First-principles data

InPt2Y(21-30) in P63/mmc, no. 194 by r²SCAN -> E_surf 1.38 J/m2
Y2BaS4(001) in Pnma, no. 62 by r²SCAN -> E_surf 0.68 J/m2
BeCd3S4(210) in Pmn21, no. 31 by r²SCAN -> E_surf 0.44 J/m2
Pd2LaO4(101) in I41/a, no. 88 by r²SCAN -> E_surf 1.35 J/m2
ordered MgTe0.25S0.75(310) in Pm-3m, no. 221 by r²SCAN -> E_surf 0.38 J/m2
Ta4SiB(221) in P4/mcc, no. 124 by r²SCAN -> E_surf 3.30 J/m2
Be2CaTe3(312) in Imm2, no. 44 by r²SCAN -> E_surf 0.28 J/m2
Pd3Hf2P3(201) in Pnma, no. 62 by r²SCAN -> E_surf 1.37 J/m2
HfTiZnN in Cmcm, (001) surface by r²SCAN -> E_surf 1.88 J/m2
BiHg8(1-21) in P-1, no. 2 by r2SCAN+rVV10 -> E_surf 0.43 J/m2
Pt5Rh2(112) in C2/m, no. 12 by r²SCAN -> E_surf 1.80 J/m2
ZrNi4Pt in F-43m, (110) surface by r²SCAN -> E_surf 2.36 J/m2
GaTlTe2(110) in I4/mcm, no. 140 by r²SCAN -> E_surf 0.16 J/m2
L21 MnNi2Si(111) by r²SCAN -> E_surf 1.84 J/m2
Hf4SiN2(130) in Cmcm, no. 63 by r²SCAN -> E_surf 1.63 J/m2
Pd4Ta2O9 in P-3c1, (10-11) surface by r2SCAN+U -> E_surf 0.67 J/m2